Crystal & Space group & Case & Theory & Result \\
\hline
SnSiGe$_{2}$ & Pmm2 & - & AM05 & electronic density of states near the Fermi level (within about 0.4 eV) 0.054 states/eV per atom; SnGe–SiGe mixing energy (Pmma endmembers as reference) 46.09 meV atom⁻¹ \\
NiAl & P4/mmm & substitutional Cu on the Ni site (Cu$_{Ni}$), under -1% of biaxial strain in the (001) plane, 1 in 16 & PBE & electronic density of states near the Fermi level (within about 0.4 eV) 0.411 states/eV per atom \\
NaCu$_{2}$ & Fd-3m & substitutional La on the Na site (La$_{Na}$), 1 in 8 & r2SCAN+SOC & electronic density of states near the Fermi level (within about 0.4 eV) 0.338 states/eV per atom \\
InGaSbAs & P3m1 & substitutional Se on the Sb site (Se$_{Sb}$), 11.1% Se & LDA & electronic density of states near the Fermi level (within about 0.4 eV) 0.153 states/eV per atom \\